With DFT (r2SCAN), we obtain for a Zn atom (bonded to 5 O; 3.86 Å from the defect) at an O vacancy holding one H (charge -1; as H on metal; the missing O was bonded to 1 In, 2 Ga and 1 Zn; nearest metals Zn at 1.5 Å, Ga at 1.8 Å, Ga at 2.1 Å, Zn at 2.6 Å and In at 3.6 Å) in amorphous In-Ga-Zn-O (In:Ga:Zn = 2:3:1) (remark: not checked against measurements; a learned potential made the glass; metals trap two of the electrons, and in HSE06 such forms are almost never as stable as charge +1; without the cell's charged background, about 0.2 eV higher per unit of positive charge; with the core hole its sign may differ) an initial-state ΔBE(Zn 1s) vs. the Zn mean in the defect-free film of 0.02 eV and a ΔEB(Zn 1s, initial state) with respect to the same site in the defect-free cell of 0.10 eV.